Crystal & Symmetry & Case & Theory & Result \\
\hline
Bi$_4$LaMg$_4$Na & P2/m & - & DFT (PBEsol) & V/N 30.1 Å³/atom \\
CuInSnO4 & Pmc21 & - & MACE-MPA-0 (machine-learned potential) & lowest zone-center optical phonon frequency (negative if imaginary) -165.8 cm-1 \\
Zn2Sb & P4/nmm & - & DFT (r2SCAN) & DOS within ~0.2 eV of E$_F$ 0.337 states/eV per atom \\
TiZrBa$_2$O$_6$ & P4/mmm & -1% uniaxial strain parallel to [110] & rigid-ion Morse (force field) & strain energy 0.925 meV atom⁻¹; uniaxial stress σ (positive in tension) -2.188 GPa \\
AlScLa$_2$O$_6$ & C2/m & +1.5% equibiaxial strain in (100) & hybrid DFT (HSE06) & computed lowest direct band-gap energy E$_{dir}$ 5.380 eV \\
ZnCdMgSe$_3$ & P3m1 & - & MACE-MPA-0+D3(BJ) (machine-learned potential) & single-crystal elastic constant C44 13.08 GPa; Voigt-Reuss-Hill Poisson ratio ν$_{VRH}$ 0.357; v$_L$ (polycrystal) 3.934 km/s; transverse sound velocity v$_t$ of the polycrystalline aggregate 1.853 km/s; Debye temperature Θ$_D$ from the average sound velocity 210.0 K \\
W$_4$S$_5$Se$_3$ & Pm & +3% equibiaxial strain in (001) & r²SCAN+D3(BJ) & V/N 19.9 Å³/atom \\
Ni$_2$PAsS$_2$ & P2$_1$ & +1% equibiaxial strain in (001) & DFT (PBE) & a 5.685 Å; lattice constant b 5.688 Å; c lattice constant 5.602 Å; ρ 5.269 g/cc; nearest-neighbor distance averaged over all atoms 2.263 Å; minimum first-shell distance around As 2.312 Å \\